Calculated properties

Crystal & Method & Remark & Rate per path of hopping in the easiest direction (25 °C) [s⁻¹] & Rate per path of hopping in the easiest direction (100 °C) [s⁻¹] & Rate per path of hopping in the easiest direction (250 °C) [s⁻¹] & Rate per path of hopping in the easiest direction (400 °C) [s⁻¹] \\
\hline
B monomer on Mo(211) & transition-state theory on RPBE with r2SCAN+rVV10's prefactor & the same calculation in r2SCAN+rVV10 missed its lab check on barriers & 0.33 & 170 & 200000 & 1e+07 \\